First-principles data

crystal; symmetry; case; functional; remark; result
CaPdAlSi2; I-4m2, tetragonal; (100) surface plane, t_film = 8.1 Å; PBEsol; doubtful; density of states within about 0.2 eV of the Fermi level 0.353 states/eV per atom
NiCuSn6; R-3, rhombohedral; cobalt substitutional on nickel (CoNi), 1-in-4 replacement; BLYP; -; density of states within about 0.4 eV of the Fermi level 0.488 states/eV per atom
Ti5CuNi2; I4/mmm, tetragonal; -; mBEEF; -; volume 14.2 Å³ per atom
InAlS2Se; Cmc21; -; MS1; -; hole mass (harmonic mean over directions) 0.938 m_e